Relaxed structures from a DFT study of these cases:
- bulk wurtzite Al0.67Sc0.33N; ordered alloy with zigzag chains of the rarer cation, stress-free
- bulk rock-salt TiN; stress-free
- a shorted capacitor of wurtzite Al0.67Sc0.33N (0001) between Ti-ended TiN(111) electrodes; 8 cation planes thick, ordered alloy with zigzag chains of the rarer cation, rock-salt TiN strained to fit the film, abrupt single-domain model

They can include metastable forms, forms that only their symmetry keeps from distorting, and reference structures, such as a clean host or a free molecule. Many lattices were held, and may come from another functional. Learned potentials proposed many of the starting structures, and made any amorphous part.

A periodic stack of film and electrode (14 Al, 36 N, 10 Sc and 16 Ti atoms), relaxed in r2SCAN+rVV10 with its third lattice vector free:
76
Lattice="5.6364 0 0 -2.8182 4.9051 0 -1.7658 -0.014 30.2451" pbc="T T T"
N 2.957 1.848 1.752
N 0.141 3.069 1.754
N 5.489 0.005 2.081
Sc 1.979 0.006 2.239
Al -0.934 1.698 2.445
Al 1.885 3.218 2.446
N -1.015 1.807 4.3
N 1.803 3.109 4.301
N 2.069 0.006 4.409
Sc -0.023 0.006 4.76
Al 2.847 1.671 4.907
Al 0.029 3.245 4.906
N 2.916 1.774 6.778
N 0.097 3.142 6.778
N -0.119 0.005 6.922
Sc 1.95 0.005 7.331
Al -0.932 1.678 7.368
Al 1.886 3.238 7.368
N -1.008 1.78 9.245
N 1.81 3.135 9.245
N 2.033 0.004 9.483
Sc -0.065 0.005 9.818
Al 2.853 1.7 9.866
Al 0.035 3.215 9.868
N 2.941 1.807 11.737
N 0.123 3.106 11.741
N -0.139 0.004 11.962
Sc 1.981 0.005 12.22
Al -0.936 1.694 12.38
Al 1.886 3.217 12.382
N 2.073 0.005 14.316
N -1.007 1.801 14.265
N 1.811 3.113 14.269
Sc 0.001 0.005 14.707
Al 2.844 1.648 14.862
Al 0.023 3.263 14.856
N 0.03 3.249 16.727
N 0.005 0.002 16.796
Sc 1.944 0.05 17.408
Sc -0.986 1.641 17.476
Sc 1.935 3.203 17.467
N 2.8 1.604 18.839
Ti 2.84 0.004 20.228
Ti -1.47 2.439 20.244
Ti 1.401 2.377 20.237
Ti -2.832 4.879 20.283
N -1.42 0.798 21.439
N 1.397 0.778 21.439
N -2.85 3.247 21.438
N -0.019 3.244 21.424
Ti -0.022 1.613 22.68
Ti 2.797 1.61 22.687
Ti -1.424 4.064 22.68
Ti 1.389 4.059 22.68
N -1.429 2.429 23.975
N 1.385 2.427 23.981
N -2.84 4.881 23.967
N -0.021 4.878 23.98
Ti -1.425 0.788 25.265
Ti 1.375 0.781 25.265
Ti -0.029 3.241 25.263
Ti -2.84 3.255 25.264
N -0.008 1.605 26.52
N 2.785 1.613 26.475
N -1.446 4.053 26.513
N 1.385 4.093 26.492
Ti -1.441 2.404 27.682
Ti 1.397 2.494 27.688
Ti -0.036 4.889 27.673
Ti -2.831 4.882 27.755
N 2.775 1.772 29.333
N -0.05 3.105 29.307
N 0.207 -0.012 29.969
Sc 3.774 -0.011 30.171
Al 1.025 1.652 30.153
Al -1.8 3.225 30.156

A periodic stack of film and electrode (14 Al, 36 N, 10 Sc and 16 Ti atoms), relaxed in r2SCAN+rVV10 with its third lattice vector free:
76
Lattice="5.6364 0 0 -2.8182 4.9051 0 -2.7909 -0.0017 30.1642" pbc="T T T"
Sc 0.973 1.688 0.015
Sc 3.776 3.221 0.005
Sc 0.996 4.9 0.019
N 2.905 1.768 1.649
N 0.09 3.138 1.651
N -0.139 0 1.816
Sc 1.933 0 2.411
Al -0.942 1.673 2.384
Al 1.878 3.234 2.386
N -1.025 1.783 4.244
N 1.794 3.127 4.246
N 2.015 0.002 4.519
Sc -0.078 0.003 4.889
Al 2.836 1.693 4.921
Al 0.018 3.217 4.92
N 2.926 1.799 6.782
N 0.107 3.111 6.782
N -0.146 0.003 6.975
Sc 1.958 0.003 7.347
Al -0.941 1.686 7.446
Al 1.877 3.224 7.445
N -1.015 1.783 9.305
N 1.803 3.128 9.305
N 2.038 0.003 9.45
Sc -0.046 0.003 9.893
Al 2.84 1.679 9.943
Al 0.022 3.232 9.943
N 2.911 1.777 11.805
N 0.093 3.133 11.805
N -0.13 0.002 12.002
Sc 1.961 0.002 12.426
Al -0.947 1.691 12.455
Al 1.871 3.219 12.455
N -1.031 1.797 14.317
N 1.788 3.112 14.317
N 2.042 0.002 14.529
Sc -0.07 0.002 14.881
Al 2.839 1.691 14.987
Al 0.021 3.217 14.986
N -0.198 0.002 16.94
N 2.909 1.804 16.858
N 0.09 3.102 16.858
Sc 1.908 0.001 17.451
Al -0.949 1.656 17.501
Al 1.87 3.251 17.497
Ti -3.678 4.892 20.021
Ti -2.32 2.425 20.066
Ti 0.513 2.464 20.067
Ti -0.885 4.895 20.222
N -2.277 0.808 21.289
N 0.509 0.821 21.288
N -0.901 3.246 21.295
N -3.711 3.267 21.28
Ti -0.89 1.626 22.526
Ti 1.929 1.635 22.536
Ti -2.309 4.08 22.532
Ti 0.526 4.076 22.533
N -2.299 2.445 23.827
N 0.516 2.446 23.828
N -3.711 4.897 23.824
N -0.893 4.895 23.824
Ti -2.302 0.807 25.113
Ti 0.51 0.808 25.111
Ti -3.711 3.264 25.114
Ti -0.895 3.26 25.113
N 1.923 1.631 26.296
N -0.917 1.628 26.353
N -2.289 4.101 26.352
N 0.527 4.06 26.351
Ti 1.96 0.01 27.561
Ti 0.506 2.412 27.553
Ti -2.331 2.471 27.559
Ti -3.713 4.9 27.567
N 1.94 1.625 29.032
N -0.886 3.268 28.992
N -3.711 4.901 29.516
